Calculations on NiAs (Cmc2₁, No. 36) with DFT (r2SCAN) yield an electronic density of states near the Fermi level (within about 0.4 eV) of 0.488 states/eV per atom.
With DFT (r2SCAN), we obtain for Nb₈C₅N (Cmmm, No. 65) (-1.5% biaxial strain parallel to (010)) an electronic density of states near the Fermi level (within about 0.4 eV) of 0.385 states/eV per atom.
With DFT-PBE, we obtain for Pt₇NiGe₂Si₆ (Pm, No. 6) an electronic density of states near the Fermi level (within about 0.4 eV) of 0.261 states/eV per atom.
Calculations on Al₂B₄N₅Sb (P3m1, No. 156) with DFT (LDA) (remark: doubtful: the k-mesh, or the interpolation on it, may be too coarse) yield an electronic density of states near the Fermi level (within about 0.4 eV) of 0.132 states/eV per atom.
With DFT (LDA), we obtain for Bi2Se (P-3m1) (+1% biaxial strain in the (0001) plane) an electronic density of states near the Fermi level (within about 0.4 eV) of 0.555 states/eV per atom.
Calculations on ZrMoO₄ (P2₁, No. 4) with DFT-PBE yield an electronic density of states near the Fermi level (within about 0.4 eV) of 0.415 states/eV per atom.
Calculations on Ba₃ZrRuSnO₉ (Amm2, No. 38) with DFT-PBEsol yield an electronic density of states near the Fermi level (within about 0.4 eV) of 0.220 states/eV per atom, a spin polarisation near the Fermi level of -43.55 % and a largest local magnetic moment (spin contribution) of 1.396 μB.
With vdW-DF-cx, we obtain for V3Se4 (C2/m) (spins ferromagnetic) an electronic density of states near the Fermi level (within about 0.4 eV) of 0.592 states/eV per atom, a spin polarisation near the Fermi level of 20.99 % and a largest local magnetic moment (spin contribution) of 1.914 μB.
With revPBE, we obtain for Pt₃P (I-4, No. 82) an electronic density of states near the Fermi level (within about 0.4 eV) of 0.562 states/eV per atom.
With rev-vdW-DF2, we obtain for NbVWS₈ (Cm, No. 8) an electronic density of states near the Fermi level (within about 0.4 eV) of 0.315 states/eV per atom.
With DFT-PBE, we obtain for TiCoSi (Pnma, No. 62) an electronic density of states near the Fermi level (within about 0.4 eV) of 0.792 states/eV per atom.
With rSCAN, we obtain for Ta₆CN₂ (P312, No. 149) an electronic density of states near the Fermi level (within about 0.4 eV) of 0.289 states/eV per atom.
With DFT-PBE, we obtain for ZrCo₄Al₈ (I4/mmm, No. 139) an electronic density of states near the Fermi level (within about 0.4 eV) of 0.675 states/eV per atom.
With DFT (LDA), we obtain for Hf3Co2Si3 (Cmcm) (+2% biaxial strain in the (001) plane) an electronic density of states near the Fermi level (within about 0.4 eV) of 0.729 states/eV per atom.
Calculations on LiW₂O₄ (Fd-3m, No. 227) (under an applied pressure of 6 GPa) with DFT-PBEsol yield an electronic density of states near the Fermi level (within about 0.4 eV) of 0.375 states/eV per atom.
Calculations on TaWMo₂N₄ (P3m1, No. 156) (+1% strain applied along the [0001] axis) with DFT (r2SCAN) yield an electronic density of states near the Fermi level (within about 0.4 eV) of 0.400 states/eV per atom.
Calculations on Li₃PbC₂ (Imm2, No. 44) with DFT-PBE yield an electronic density of states near the Fermi level (within about 0.4 eV) of 0.246 states/eV per atom.
With DFT (LDA), we obtain for hexagonal Mg₂Ni (under an applied pressure of 20 GPa) an electronic density of states near the Fermi level (within about 0.4 eV) of 0.419 states/eV per atom.
Calculations on Nb₃MoSe₈ (Pmm2, No. 25) with DFT (r2SCAN) (remark: doubtful: the k-mesh, or the interpolation on it, may be too coarse) yield an electronic density of states near the Fermi level (within about 0.4 eV) of 0.598 states/eV per atom.
With DFT (LDA), we obtain for FeSe (Cmme, No. 67) (+2.4% biaxial strain parallel to (001)) an electronic density of states near the Fermi level (within about 0.4 eV) of 0.674 states/eV per atom, a largest local magnetic moment (spin contribution) of 1.389 μB, a strain energy per atom of 6.675 meV/atom and a mean biaxial stress (tension positive) of 2.333 GPa.
Calculations on Ga₃Te₂S (P-3m1, No. 164) (ordering with P3m1 symmetry, 17% of pairs unlike) with DFT-PBEsol (remark: doubtful: a label or description may not fit the structure that was computed) yield an electronic density of states near the Fermi level (within about 0.4 eV) of 0.373 states/eV per atom and an energy relative to the P-3m1 ordering with 33% unlike pairs of -7.623 meV/atom.
Calculations on HfTi₄Se₁₀ (P-3m1, No. 164) (-2.4% biaxial strain parallel to (0001)) with PW91 yield an electronic density of states near the Fermi level (within about 0.4 eV) of 0.312 states/eV per atom.
Calculations on TaNb₅N₆ (P-6m2, No. 187) with DFT (LDA) yield an electronic density of states near the Fermi level (within about 0.4 eV) of 0.152 states/eV per atom.
With DFT-PBE, we obtain for MnFe2Ge (R-3m) (-1.5% biaxial strain in the (0001) plane) (remark: doubtful) an electronic density of states near the Fermi level (within about 0.4 eV) of 0.760 states/eV per atom, a largest local magnetic moment (spin contribution) of 2.513 μB, a strain energy per atom of 7.745 meV/atom and a mean biaxial stress (tension positive) of -7.355 GPa.
With DFT-PBE, we obtain for Hf2TaNi2Si3 (Cm) (-2.4% biaxial strain in the (001) plane) an electronic density of states near the Fermi level (within about 0.4 eV) of 0.426 states/eV per atom.
With vdW-DF-cx, we obtain for Au₃Cu₅Sn₈ (P-3m1, No. 164) an electronic density of states near the Fermi level (within about 0.4 eV) of 0.359 states/eV per atom.
With DFT-PBE, we obtain for IrCo (R-3m, No. 166) an electronic density of states near the Fermi level (within about 0.4 eV) of 1.304 states/eV per atom and a largest local magnetic moment (spin contribution) of 1.590 μB.
With DFT-PBE, we obtain for Ta2NbCo9 (P4/mmm) an electronic density of states near the Fermi level (within about 0.4 eV) of 1.084 states/eV per atom.
Experimentally, FeTe (P4/nmm) has an ordered moment of 2 μB (for Fe). With rSCAN, we obtain for FeTe (Cmcm, No. 63) an electronic density of states near the Fermi level (within about 0.4 eV) of 0.703 states/eV per atom and a largest local magnetic moment (spin contribution) of 2.158 μB.
Calculations on CSi2 (P3m1) with rev-vdW-DF2 yield an electronic density of states near the Fermi level (within about 0.4 eV) of 0.200 states/eV per atom.
Calculations on Ba₃Zr₂S₄Te₃ (I4mm, No. 107) (under an applied pressure of 4 GPa) with DFT-PBE yield an electronic density of states near the Fermi level (within about 0.4 eV) of 0.157 states/eV per atom.
With DFT-PBEsol, we obtain for CrS₂ (Fd-3m, No. 227) (alternating spin-up and spin-down (001) planes) an electronic density of states near the Fermi level (within about 0.4 eV) of 0.714 states/eV per atom, a largest local magnetic moment (spin contribution) of 2.031 μB and an E − E(FM start) of -3.28 meV per Cr atom.